Q: What does ωB97X-D3(BJ) give for the gas-phase reaction Hf(CH3O)3Cp + C6H5OH → Hf(OC6H5)(CH3O)2Cp + CH3OH (second reactant: a molecular model of a phenolic hydroxyl; surface modeled: an oxidised carbon mask, or a resist)?
A: The entropy of reaction at 298 K and 1 bar is -24.4 J/(mol K) and the ΔZPVE from reactants to products is -0.6 kJ/mol.

Task: estimate the r2SCAN-D4//ωB97X-D3(BJ) result for the gas-phase dissociative ionization e⁻ + CuCl(CNMe) → Cu(CNMe) + Cl⁺ + 2 e⁻ (CNMe: methyl isocyanide) (remark: not checked against measurements).
Answer: reaction threshold energy from thermochemistry at 0 K 18.33 eV

Q: What does ωB97X-D3(BJ) give for Rh(CH₂CHCH₂)(CO) + HCl → RhH(CH₂CHCH₂)Cl(CO) (gas phase, oxidative addition)?
A: The atomic charge of Rh in the first reactant from Hirshfeld population analysis is 0.19 e, the d(Cl–H) of the reacting bond in the second reactant is 1.28 Å, the Mayer bond order (MBO) of the reactive Cl–H bond in the second reactant is 0.99 and the Hirshfeld charge on Cl in the second reactant is -0.13 e.

Task: estimate the LDA result for rutile TiO₂ with 2 Ti replaced by Ga and 1 oxygen vacancy in a supercell of 8 formula units ((101) layer lattice-matched by strain to SnO₂, lowest in energy of the arrangements tried, space group P1, parent rutile cell axes, single domain under constant strain at 0 K) (remark: the same calculation in r2SCAN+rVV10 missed its lab check; for one orientation of the dopants; the cell is polar, so this may be a frozen ferroelectric's response; undoped rutile TiO2 comes out much too soft).
Answer: effective out-of-plane k value over ±1 MV/cm 60.9, induced OOP polarization at 1 MV/cm (dielectrically stiffer sense) 4.72 μC/cm2 and energy-storage density W at 1 MV/cm normal to the film in the stiffer sense 2.31 J/cm³

Task: estimate the r2SCAN+rVV10 result for rutile TiO₂ with 2 Ti replaced by In and 1 oxygen vacancy in a supercell of 12 formula units (lowest-energy configuration found, zero stress, space group Pm) (remark: not checked against measurements; the rutile cell can't hold a distortion that may lower it).
Answer: average length of the bonds to indium 2.145 Å, shortest In–ligand distance 2.101 Å, effective coordination number (ECN) of indium 6, maximum displacement d_max of In from its ideal site 0.12 Å, average length of the bonds to titanium 1.926 Å and shortest Ti–ligand distance 1.744 Å

Q: What does PBEsol give for planar-constrained hexagonal h-GaN with 16.7% of the cations replaced by Y (film constrained in plane to the (0001) net of the wurtzite phase, equibiaxial strain +2%, alloy modeled by one Ga₄₀Y₈N₄₈ SQS) (remark: the same calculation in HSE06 missed its lab check)?
A: The computed E_g (counting any defect levels) is 1.4 eV.

Task: estimate the r2SCAN+rVV10 result for H interstitial within a freestanding 1T-PtSe₂ monolayer (remark: not checked against measurements).
Answer: binding energy of the free neutral atom to the sheet (positive if bound) 1.41 eV

Task: estimate the HSE06 on r2SCAN geometries result for an O atom (neighbours Zn at 1.97 Å (which has 3 O), Zn at 2.04 Å (4 O), In at 2.20 Å (6 O), In at 2.25 Å (6 O); 3.54 Å from the defect) at an O vacancy holding one H (charge 0; as H on metal; the missing O was bonded to 1 In, 1 Ga and 1 Zn; nearest metals In at 1.8 Å, Zn at 2.0 Å, Ga at 2.3 Å, In at 3.7 Å and Zn at 4.1 Å) in low-density non-crystalline InGaZnO₄ (mass density 4.75 g/cm³) (remark: a learned potential made the glass; this form is never the stable one in HSE06).
Answer: integrated s spin density within the atom's PAW sphere 0.002 electrons and p contribution to the atom's net spin in its projector augmented-wave (PAW) sphere 0.020 electrons

Q: What does transition-state theory with Eckart tunneling on ωB97M-V//ωB97X-D3(BJ) give for H + In(CH₃)₃ → H₂ + In(CH₂)(CH₃)₂ (abstraction, gas phase)?
A: The log10 of the bimolecular rate constant in cm³/(molecule·s) at 100 °C (high-pressure limit) is -15.0, the log10 of the bimolecular rate constant in cm³/(molecule·s) at 200 °C (high-pressure limit) is -14.1, the log10 of the bimolecular rate constant in cm³/(molecule·s) at 300 °C (high-pressure limit) is -13.4 and the log10 of the bimolecular rate constant in cm³/(molecule·s) at 400 °C (high-pressure limit) is -12.9.

Q: What does PBEsol ΔSCF on r2SCAN+rVV10 geometries give for a C atom (bonded to 3 H and C) of intact adsorbed HNEtMe on bare RuAl(110) (coverage 1.00 per nm²) (remark: not checked against measurements)?
A: The core-level C 1s binding-energy shift (relative to C bonded to 3 H and C in gaseous HNEtMe, after adding the adsorbate-free surface's work function) is -0.97 eV.

Task: estimate the PBE0-D3(BJ) result for gaseous Te(NMe2).
Answer: permanent electric dipole moment 2.30 D, HOMO level -5.75 eV, computed H-L gap 2.91 eV, ZPE correction to the electronic energy 213.6 kJ/mol, S° at T = 298 K 331 J/(mol K) and harmonic frequency of the strongest IR band 3000 1/cm

Q: What does PBEsol on r2SCAN+rVV10 geometries give for a free-standing (011) film of 8 cation layers cut from polar orthorhombic (Pca21) HfO2 (polar axis c, with 1 HCl taken up on each face per 37 Å² cell) (remark: not checked against measurements; it may have no barrier to the lower form; sensitive to the arrangement of H; only metastable)?
A: The vacuum-level shift on going from the negatively to the positively polarised face is -2.11 eV.